{"compound": "outward B diffusion at the (100) surface of ferromagnetic Ni", "system": "1.8 boron atoms per square nanometer, reaching the best surface site from the best buried site no deeper than 2.15 Å", "method": "rev-vdW-DF2 + harmonic transition-state theory", "remark": "not checked against measurements; a host atom moved far off its site", "decimal logarithm of the rate constant k in reciprocal seconds at 200 °C": 7.5, "decimal logarithm of the rate constant k in reciprocal seconds at 300 °C": 8.5, "decimal logarithm of the rate constant k in reciprocal seconds at 400 °C": 9.2}
{"compound": "HfAl2O5 with an amorphous structure", "system": "reaction Hf-O + H2 → Hf-H + H-O of one molecule with one Hf-O bond, one representative bond of length 2.11 Å between the attacked Hf (bound to 7 O) and the departing O (bound to 2 Al and 1 Hf, at 100° and 101° to the bond)", "method": "transition-state theory on r2SCAN+rVV10", "remark": "not checked against measurements; a learned potential made the glass; other bonds change too; may be several orders of magnitude too high; the search is unsure in glasses with a metal; the attacked bond doesn't fully break; no tunnelling or back reaction", "log₁₀ k (k in s⁻¹, from the reactant complex, 25 °C)": -15.0, "base-10 logarithm of the per-bond reaction rate in s⁻¹ under equilibrium with the gas phase (p = 1 bar, T = 25 °C)": -38.8}
{"compound": "methylated silica glass (SiCOH) with three Si atoms per methyl group (simulation cell Si30C10O55H30)", "system": "reaction Si-O + CH3OH → Si-OCH3 + H-O of one molecule with one Si-O bond, r(Si–O) = 1.63 Å, θ(Si–O–Si) = 151°, one bond selected for low E_product, attacked Si CN = 3 (O) + 1 (C), leaving O CN = 2 (Si)", "method": "transition-state theory on r2SCAN+rVV10", "remark": "not checked against measurements; the glass is a bond-switching model; may be several orders of magnitude too high; no tunnelling or back reaction", "log₁₀ k (k in s⁻¹, from the reactant complex, 25 °C)": -5.7, "base-10 logarithm of the per-bond reaction rate in s⁻¹ under equilibrium with the gas phase (p = 1 bar, T = 25 °C)": -12.2}
{"compound": "N out-diffusion at the Co/Si-terminated CoSi(100) surface", "system": "1.3 N nm⁻², initial state: lowest-energy site 2.15–4.3 Å deep, final state: lowest-energy site ≤ 2.15 Å deep", "method": "BEEF-vdW + harmonic transition-state theory on rescaled rev-vdW-DF2 geometries and vibrations", "remark": "not checked against measurements; a lower route may have been missed", "decimal logarithm of the rate constant k in reciprocal seconds at 200 °C": 2.6, "decimal logarithm of the rate constant k in reciprocal seconds at 300 °C": 4.4, "decimal logarithm of the rate constant k in reciprocal seconds at 400 °C": 5.7}
{"compound": "migration of the N atom deeper into Ru at its (10-11) surface", "system": "1.5 N atoms/nm², from the lowest-energy site within 2.15 Å below the surface to the lowest-energy site at a depth of 2.15–4.3 Å", "method": "r2SCAN+rVV10 + harmonic transition-state theory on rescaled rev-vdW-DF2 geometries and vibrations", "remark": "the same calculation in rev-vdW-DF2 missed its lab check", "decimal logarithm of the rate constant k in reciprocal seconds at 200 °C": -7.5, "decimal logarithm of the rate constant k in reciprocal seconds at 300 °C": -3.9, "decimal logarithm of the rate constant k in reciprocal seconds at 400 °C": -1.4}
{"compound": "inward diffusion of F at the Si-terminated PtSi(011) surface", "system": "axes b < a < c, the most weakly bound atom of an adsorbed layer of 5.1 F atoms/nm² (4 per cell), with the others left on the surface, from its most stable site on the surface to that up to 2.37 Å deep", "method": "rev-vdW-DF2 + harmonic transition-state theory", "remark": "not checked against measurements; the saddle leads to a state with a displaced host atom", "decimal logarithm of the rate constant k in reciprocal seconds at 200 °C": -39.7, "decimal logarithm of the rate constant k in reciprocal seconds at 300 °C": -30.7, "decimal logarithm of the rate constant k in reciprocal seconds at 400 °C": -24.4}
{"compound": "F out-diffusion at the Si/Ti-terminated TiSi(210) surface", "system": "axes b < c < a, the most weakly bound atom of an adsorbed layer of 5.1 F atoms/nm² (5 per cell), with the others left on the surface, from its most stable site 2.15 to 4.3 Å deep to that up to 2.15 Å deep", "method": "BEEF-vdW + harmonic transition-state theory on rescaled rev-vdW-DF2 geometries and vibrations", "remark": "not checked against measurements", "decimal logarithm of the rate constant k in reciprocal seconds at 200 °C": 3.8, "decimal logarithm of the rate constant k in reciprocal seconds at 300 °C": 5.4, "decimal logarithm of the rate constant k in reciprocal seconds at 400 °C": 6.5}
{"compound": "amorphous SiO2 of ordinary density, built by bond switching", "system": "reaction Si-O + HCl → Si-Cl + H-O of one molecule with one Si-O bond, at one 1.62 Å bond picked for a low transition state, with the attacked Si bonded to 4 O, and the leaving O to 2 Si at an angle of 122° to the bond", "method": "transition-state theory on r2SCAN+rVV10", "remark": "not checked against measurements; the glass is a bond-switching model; may be several orders of magnitude too high; the attacked bond doesn't fully break; no tunnelling or back reaction", "log₁₀ k (k in s⁻¹, from the reactant complex, 25 °C)": 3.1, "base-10 logarithm of the per-bond reaction rate in s⁻¹ under equilibrium with the gas phase (p = 1 bar, T = 25 °C)": -2.7}
{"compound": "gas-phase reaction Al(N(CH3)2)2(CH3) → AlH(N(CH3)2)(CH3) + CH3NCH2", "method": "transition-state theory on r2SCAN-D4//PBE0-D3(BJ) with Lindemann falloff", "remark": "the same calculation in ωB97M-V missed its lab check on main-group rates; the saddle lies below the separated products", "log10 of the rate coefficient in s⁻¹ at 300 °C with N2 as bath gas at 100 Pa": -1.3}
{"compound": "hydrogen diffusion from below toward the Mo(110) surface", "system": "most weakly bound H of a 10.7 atoms/nm² adlayer (6 per cell), others left on the surface, from its most stable site ≤2.15 Å deep to the most stable surface site, no tunneling", "method": "rev-vdW-DF2 + harmonic transition-state theory", "remark": "not checked against measurements; rough, as the saddle is mainly a motion of other atoms; the saddle leads to a state with another adatom moved", "decimal logarithm of the rate constant k in reciprocal seconds at 200 °C": 13.0, "decimal logarithm of the rate constant k in reciprocal seconds at 300 °C": 13.1, "decimal logarithm of the rate constant k in reciprocal seconds at 400 °C": 13.1}
{"compound": "amorphous SiOCN with 11 at.% H (Si40O40N18C10H14 model)", "system": "reaction Si-O + HCl → Si-Cl + H-O of one molecule with one Si-O bond, at one Si–O–Si linkage of 111°, 1.62 Å breaking bond selected for a low-energy saddle point, target Si bonded to 3 O and 1 N, leaving O to 2 Si", "method": "transition-state theory on r2SCAN+rVV10", "remark": "not checked against measurements; the glass is a bond-switching model; may be several orders of magnitude too high; rough, as the saddle's unstable mode wasn't resolved; the attacked bond doesn't fully break; no tunnelling or back reaction", "log₁₀ k (k in s⁻¹, from the reactant complex, 25 °C)": -5.1, "base-10 logarithm of the per-bond reaction rate in s⁻¹ under equilibrium with the gas phase (p = 1 bar, T = 25 °C)": -5.9}
{"compound": "F diffusion into the Si-terminated (112) surface of tetragonal WSi2", "system": "4.8 fluorine adatoms per square nanometer (4 per cell), all left on the surface but the most weakly bound, which moves from its best buried site no deeper than 2.15 Å to its best site 2.15 to 4.3 Å deep", "method": "BEEF-vdW + harmonic transition-state theory on rescaled rev-vdW-DF2 geometries and vibrations", "remark": "not checked against measurements; a host atom moved far off its site", "decimal logarithm of the rate constant k in reciprocal seconds at 200 °C": -19.1, "decimal logarithm of the rate constant k in reciprocal seconds at 300 °C": -13.6, "decimal logarithm of the rate constant k in reciprocal seconds at 400 °C": -9.6}